## Heusler InMgPd2
PBEsol results
electron-phonon interaction constant lambda: 0.327
electronic mean free path ℓ at 300 K: 16.27 nm

## C2Mo2NNb in Amm2
PBEsol results
Debye temperature from elastic constants: 799.5 K

## ScIr2Ga2 in I4/mmm
vdW-DF results
ΔE_f: -0.49 eV atom⁻¹

## Ga5HfIr in P4/mmm
r2SCAN results
basal-plane ρ_e-ph at 300 K: 24.32 uOhm cm
c-axis ρ_e-ph at 300 K: 59.60 uOhm cm
electron-phonon interaction constant lambda: 0.835
electronic mean free path ℓ at 300 K: 4.387 nm

## BGa2P3 in Imm2
PBEsol results
directionally averaged hole effective mass (harmonic mean): 0.241 m0
G_Hill: 71.44 GPa
E_VRH: 174.5 GPa
Poisson's ratio (Voigt–Reuss–Hill average): 0.222
hardness (Vickers, empirical estimate): 10.79 GPa

## CoN in F-43m
LDA results
cell volume per atom: 9.0 Å³ per atom

## D022 Al3Hf
PBEsol results
remark: without LO-TO splitting
ω_max(Γ): 329 1/cm

## Cd3S2Se4Zn3 in P3m1, +1.6% uniaxial strain along [1-100], other dimensions held
r2SCAN+D3(BJ)-ATM results
calculated band gap E_g: 1.26 eV

## MnPt in P4/mmm, -1.6% uniaxial strain along [001]
HSE06 results
magnetic moment per atom: 0.00 Bohr magnetons per atom

## HfIn3Ti2 in P-3m1
PBEsol results
lowest q = 0 optical phonon frequency ν_opt (minus sign if imaginary): 58.43 1/cm

## TlMgInI2Br4 in C2
PBEsol results
calculated direct gap E_g,dir: 2.060 eV

## ordered PbS0.8Se0.2 in C2/m
PBEsol results
remark: without LO-TO splitting
ω_max(Γ): 216 1/cm